Formula  System  Functional  Remark  Activation barrier relative to the adsorbed state [eV]  Apparent barrier (transition state vs. separated reactants) [eV]
bare cobalt(0001)  reaction Mo(MeCp)(CO)2(NO) → O* + C8H7MoNO2* (Mo(MeCp)(CO)2(NO) = dicarbonyl(methylcyclopentadienyl)(nitrosyl)molybdenum), surface cell area 0.84 nm²  rev-vdW-DF2//r2SCAN+rVV10  r2SCAN+rVV10 missed its lab check on barriers; other bonds change too  0.61  -2.47